Simulation summary

crystal, case, theory, remark, result
chd* → cyclo[CH₂CHCHCHCHCH]* + H* on Rh(111) with 7.9 CO nm⁻² preadsorbed, "1.01 nm² cell, chd: 1,3-cyclohexadiene", harmonic transition-state theory on r²SCAN+rVV10//rev-vdW-DF2, the same calculation in rev-vdW-DF2 missed its lab check on clean surfaces' barriers; the slab's lower magnetic state isn't used, "log10(kf/s⁻¹) at 200 °C 10.6; log10(kf/s⁻¹) at 300 °C 10.9; log10(kf/s⁻¹) at 400 °C 11.2; 300 °C reverse rate constant per site at unit coverages, log10(k/s⁻¹) 7.0"
the reaction Ti(CH3CH(CH3)O)3(CH3C(CH3)O)* → Ti(CH3CH(CH3)O)3* + CH3C(CH3)O* on Si/Ti-terminated Ti5Si3(0001), -, harmonic transition-state theory on rev-vdW-DF2, this method missed its lab check on barriers; the program warned about an electronic state, "log10(kf/s⁻¹) at 200 °C 11.4; log10(kf/s⁻¹) at 300 °C 11.8; log10(kf/s⁻¹) at 400 °C 12.1; 300 °C reverse rate constant per site at unit coverages, log10(k/s⁻¹) -4.7"
reaction Cu(Cp)* → Cu(cyclo[CCHCHCHCH])* + H* on Al/Cu-terminated η2-CuAl(001) (axes b < c < a), -, harmonic transition-state theory on optB88-vdW//rev-vdW-DF2, the same calculation in rev-vdW-DF2 missed its lab check on barriers, "log10(kf/s⁻¹) at 200 °C -0.2; log10(kf/s⁻¹) at 300 °C 2.0; log10(kf/s⁻¹) at 400 °C 3.5; 300 °C reverse rate constant per site at unit coverages, log10(k/s⁻¹) 2.5"
CH₃CH(CH₃)OH* → CH₃CH(CH₃)O* + H* on ethylbenzene-precovered Ru(0001) (1.3 molecules/nm²), "1.59 nm² cell, PhEt: ethylbenzene", harmonic transition-state theory on optB88-vdW//rev-vdW-DF2, "the same calculation in rev-vdW-DF2 missed its lab check on clean surfaces' barriers; may be too fast, as any rise to the separated fragments isn't counted", log10(kf/s⁻¹) at 200 °C 8.2; log10(kf/s⁻¹) at 300 °C 9.0; log10(kf/s⁻¹) at 400 °C 9.6
SiH₂I₂* → SiH₂I* + I* step on Si-terminated CoSi₂(111) at a CO precoverage of 3.6 nm⁻², supercell area of 1.12 nm², harmonic transition-state theory on rev-vdW-DF2, this method missed its lab check on clean surfaces' barriers, "log10(kf/s⁻¹) at 200 °C 8.2; log10(kf/s⁻¹) at 300 °C 8.9; log10(kf/s⁻¹) at 400 °C 9.4; 300 °C reverse rate constant per site at unit coverages, log10(k/s⁻¹) 2.8"
reaction CO2* → CO* + O* on Ni-terminated δ-Ni2Si(100) (axes b < a < c) precovered with 5.7 CO per nm², supercell area of 1.05 nm², harmonic transition-state theory on RPBE//rev-vdW-DF2, "the layer rearranges into a higher form than its reference, and a lower one may exist; the reactant is unbound in this method, so this means little", log10(kf/s⁻¹) at 200 °C 0.5; log10(kf/s⁻¹) at 300 °C 2.3; log10(kf/s⁻¹) at 400 °C 3.6
AlH(CH₃)* → AlH* + CH₃* on the Al/Cu-terminated θ-CuAl₂(101) surface, -, harmonic transition-state theory on rev-vdW-DF2, this method missed its lab check on barriers, "log10(kf/s⁻¹) at 200 °C 4.4; log10(kf/s⁻¹) at 300 °C 5.9; log10(kf/s⁻¹) at 400 °C 6.8; 300 °C reverse rate constant per site at unit coverages, log10(k/s⁻¹) 7.7"
reaction Al(CH2CHCH2)(N(CH3)2)* → Al(N(CH3)2)* + CH2CHCH2* on Al-terminated NiAl(100), -, harmonic transition-state theory on rev-vdW-DF2, this method missed its lab check on barriers, "log10(kf/s⁻¹) at 200 °C 4.8; log10(kf/s⁻¹) at 300 °C 6.2; log10(kf/s⁻¹) at 400 °C 7.2; 300 °C reverse rate constant per site at unit coverages, log10(k/s⁻¹) 2.4"
dissociation of Ir(cyclo[C(CHCH₃)CHCHCHCH])(COD)* into Ir(COD)* and cyclo[C(CHCH₃)CHCHCHCH]* on the Ir(211) surface, "cod: 1,5-cyclooctadiene", harmonic transition-state theory on RPBE//rev-vdW-DF2, "an adsorbate's ring lies on the surface, and has nearly left its metal", log10(kf/s⁻¹) at 200 °C 6.1; log10(kf/s⁻¹) at 300 °C 7.3; log10(kf/s⁻¹) at 400 °C 8.1
"CH₂OH(ads) → HCHO(ads) + H(ads) on clean Si-terminated ZrSi₂(021), axes c < a < b", -, harmonic transition-state theory on RPBE//rev-vdW-DF2, -, "log10(kf/s⁻¹) at 200 °C 6.1; log10(kf/s⁻¹) at 300 °C 7.3; log10(kf/s⁻¹) at 400 °C 8.1; 300 °C reverse rate constant per site at unit coverages, log10(k/s⁻¹) 3.1"
"dissociation of adsorbed TaF₅ into adsorbed TaF₄ and F on the I-covered, Al-terminated Al₃Ta(110) surface (2.9 I nm⁻²)", supercell area of 1.4 nm², harmonic transition-state theory on optB88-vdW//rev-vdW-DF2, the same calculation in rev-vdW-DF2 missed its lab check on clean surfaces' barriers; an adsorbed state may be short-lived, log10(kf/s⁻¹) at 200 °C 12.0; log10(kf/s⁻¹) at 300 °C 12.1; log10(kf/s⁻¹) at 400 °C 12.2
reaction Ni(dmap)2* → Ni(CH3N(CH3)CHCH(CH3)O)(dmap)* + H* on Ni/Si-terminated NiSi(111) precovered with 7.8 Ni per nm², "1.54 nm² cell, dmap: 1-dimethylamino-2-propoxide", harmonic transition-state theory on rev-vdW-DF2, "this method missed its lab check on clean surfaces' barriers; may be too fast, as any rise to the separated fragments isn't counted", log10(kf/s⁻¹) at 200 °C -2.4; log10(kf/s⁻¹) at 300 °C 0.3; log10(kf/s⁻¹) at 400 °C 2.2; log10 of the reactive sticking probability at 300 °C 0.0
SiH₃Br* → SiH₃* + Br* on Mo(110), -, harmonic transition-state theory on rev-vdW-DF2, "this method missed its lab check on barriers; the path may rise further; it probably has a faster way to split; only an estimate, as no saddle converged", "log10(kf/s⁻¹) at 200 °C 10.6; log10(kf/s⁻¹) at 300 °C 10.9; log10(kf/s⁻¹) at 400 °C 11.1; 300 °C reverse rate constant per site at unit coverages, log10(k/s⁻¹) 0.4"
"surface step Ru(PF₃)₂(ads) → Ru(PF₃)(ads) + PF₃(ads) on RuSi(110) (CsCl type, Ru/Si termination) with 14.4 preadsorbed Si per nm²", supercell area of 0.97 nm², harmonic transition-state theory on RPBE//rev-vdW-DF2, "the surface itself rearranges; the layer rearranges into a higher form than its reference, and a lower one may exist; the barrier may be too high, as the path starts above the reactants' lowest state", log10(kf/s⁻¹) at 200 °C -1.4; log10(kf/s⁻¹) at 300 °C 1.3; log10(kf/s⁻¹) at 400 °C 3.3
"I elimination from SiIOC(CH₃)(CHC(CH₃)(O))* on Sc/Si-terminated ScSi(010), lattice axes ordered c < a < b, yielding SiOC(CH₃)(CHC(CH₃)(O))* + I*", -, harmonic transition-state theory on RPBE//rev-vdW-DF2, -, "log10(kf/s⁻¹) at 200 °C 12.2; log10(kf/s⁻¹) at 300 °C 12.2; log10(kf/s⁻¹) at 400 °C 12.2; 300 °C reverse rate constant per site at unit coverages, log10(k/s⁻¹) 2.7"
reaction SiH₃Cl* → SiH₃* + Cl* on Si-terminated Mo₃Si(110) precovered with 8.9 Cl per nm², supercell area of 1.35 nm², harmonic transition-state theory on optB88-vdW//rev-vdW-DF2, "the same calculation in rev-vdW-DF2 missed its lab check on clean surfaces' barriers; the saddle has no imaginary mode on a rigid slab; the layer rearranges into a higher form than its reference, and a lower one may exist; DFT didn't follow the whole path", "log10(kf/s⁻¹) at 200 °C -21.1; log10(kf/s⁻¹) at 300 °C -15.7; log10(kf/s⁻¹) at 400 °C -11.9; log10 γ (reaction probability per gas-phase collision with the surface, no blocking by the layer, 300 °C) -28.2"
reaction AlCpCl* → Al(Cp)* + Cl* on Al/Co-terminated CoAl(110), -, harmonic transition-state theory on r²SCAN+rVV10//rev-vdW-DF2, "the same calculation in rev-vdW-DF2 missed its lab check on barriers; an adsorbate's ring lies on the surface, and has nearly left its metal; the slab's lower magnetic state isn't used", log10(kf/s⁻¹) at 200 °C 2.7; log10(kf/s⁻¹) at 300 °C 4.4; log10(kf/s⁻¹) at 400 °C 5.6
SiH₂I₂* → SiHI₂* + H* on Si-terminated PtSi(011) (b < a < c) with 5.1 F nm⁻² preadsorbed, supercell area of 1.58 nm², harmonic transition-state theory on RPBE//rev-vdW-DF2, "it may split as it lands; the reactant is unbound in this method, so this means little", log10(kf/s⁻¹) at 200 °C 3.9; log10(kf/s⁻¹) at 300 °C 5.4; log10(kf/s⁻¹) at 400 °C 6.4
reaction AlH3(N(CH3)3)* → AlH2(N(CH3)3)* + H* on Al/Sc-terminated Al3Sc(111) precovered with 3.4 N(CH3)2 per nm², supercell area of 1.16 nm², harmonic transition-state theory on RPBE//rev-vdW-DF2, "the layer rearranges into a higher form than its reference, and a lower one may exist; an adsorbed state may be short-lived; may be too fast, as any rise to the separated fragments isn't counted; the reactant is unbound in this method, so this means little", log10(kf/s⁻¹) at 200 °C 11.9; log10(kf/s⁻¹) at 300 °C 12.1; log10(kf/s⁻¹) at 400 °C 12.3
SiHCl₃* → SiCl₃* + H* step on Si-terminated TaSi₂(10-12) at a CH₃O precoverage of 7.9 nm⁻², supercell area of 1.53 nm², harmonic transition-state theory on r²SCAN+rVV10//rev-vdW-DF2, "the same calculation in rev-vdW-DF2 missed its lab check on clean surfaces' barriers; the surface itself rearranges; the layer rearranges into a lower form than its reference; an adsorbed state may be short-lived; the layer has a lower arrangement that the search missed; counts from the reactant's rearranged layer; the search may have missed a lower arrangement of the layer; may include a further rebuilding of the surface; the barrier may be too low, as DFT didn't follow the whole path; may be too fast, as any rise to the separated fragments isn't counted", log10(kf/s⁻¹) at 200 °C 6.9; log10(kf/s⁻¹) at 300 °C 8.0; log10(kf/s⁻¹) at 400 °C 8.7
dissociation of adsorbed CHNH₂ into CHNH* and H* on Al-terminated ZrAl₃(110) (D0₂₃ structure), -, harmonic transition-state theory on rev-vdW-DF2, this method missed its lab check on barriers, "log10(kf/s⁻¹) at 200 °C 4.5; log10(kf/s⁻¹) at 300 °C 6.0; log10(kf/s⁻¹) at 400 °C 7.0; 300 °C reverse rate constant per site at unit coverages, log10(k/s⁻¹) -0.1"
reaction Al(EtCp)(CH3)2* → Al(EtCp)(CH3)* + CH3* on Al/Ir-terminated IrAl(110), -, harmonic transition-state theory on rev-vdW-DF2, "this method missed its lab check on barriers; an adsorbate's ring lies on the surface, and has nearly left its metal", "log10(kf/s⁻¹) at 200 °C 10.1; log10(kf/s⁻¹) at 300 °C 10.6; log10(kf/s⁻¹) at 400 °C 11.0; 300 °C reverse rate constant per site at unit coverages, log10(k/s⁻¹) 6.5"
CH₃Cl* → CH₃* + Cl* on Hf/N-terminated HfN(100), -, harmonic transition-state theory on r²SCAN+rVV10//rev-vdW-DF2, the same calculation in rev-vdW-DF2 missed its lab check on barriers, "log10(kf/s⁻¹) at 200 °C 13.0; log10(kf/s⁻¹) at 300 °C 13.0; log10(kf/s⁻¹) at 400 °C 13.0; 300 °C reverse rate constant per site at unit coverages, log10(k/s⁻¹) -16.6; log10 of the reactive sticking probability at 300 °C 0.0"
reaction SiH3N(CH3)2* → N(CH3)2* + SiH3* on Co/Si-terminated CoSi(100) precovered with 1.9 (EtCp) per nm², supercell area of 1.56 nm², harmonic transition-state theory on rev-vdW-DF2, "this method missed its lab check on clean surfaces' barriers; an adsorbed state may be short-lived; it may split as it lands; only an estimate, as no saddle converged; may be too fast, as any rise to the separated fragments isn't counted", log10(kf/s⁻¹) at 200 °C 5.1; log10(kf/s⁻¹) at 300 °C 6.6; log10(kf/s⁻¹) at 400 °C 7.6